{"compound": "gold silicide Au₄Si", "system": "(110)-cut slab, about 8 Å thick, with Cu for the outermost Au", "method": "MS-PBEl", "electron affinity [eV]": 4.56}
{"compound": "intermetallic Mg₃AuZn₂", "space_group": "P4/mmm", "system": "(110) surface plane, 9.3 Å film", "method": "DFT-r2SCAN", "remark": "doubtful: the cells may differ in a second way, such as a distortion that only some of them made, so their differences needn't come from the stated change", "work function [eV]": 3.97}
{"compound": "Ta2MoSi2C5", "space_group": "P3m1", "system": "Al substituting for Si (site 1 of 2), 1 in 8", "method": "PET-OMAD-S (machine-learned potential)", "substitution energy [eV]": -0.02}
{"compound": "intermetallic TiTaNbMo₆", "space_group": "P312", "method": "DFT (LDA)", "remark": "doubtful: it includes the strain energy of another functional's geometry", "energy of mixing from TiTa2Mo6 and TiNb2Mo6 in the P-31m structure [meV/atom]": 0.336}
{"compound": "intermetallic Ca₂Pd₂Cu", "space_group": "Fdd2", "system": "(100) surface plane, 9.6 Å film", "method": "SevenNet-0 (machine-learned potential)", "surface energy [J/m2]": 0.83}
{"compound": "Ta₂TiSiC₄", "space_group": "P3m1", "system": "(112̄0) surface plane, 6.5 Å film", "method": "DFT-r2SCAN", "work function [eV]": 3.81}
{"compound": "LaYAgCu", "space_group": "P4mm", "system": "Cd substituting for Cu, 1 in 8", "method": "DFT-HSE06", "remark": "doubtful: it includes the strain energy of another functional's geometry", "substitution energy [eV]": -0.24}
{"compound": "intermetallic FePtNi₂", "space_group": "P4/mmm", "system": "Al_{Ni} center, 1 in 16", "method": "DFT-r2SCAN", "remark": "doubtful: it includes the strain energy of another functional's geometry", "substitution energy [eV]": -1.11}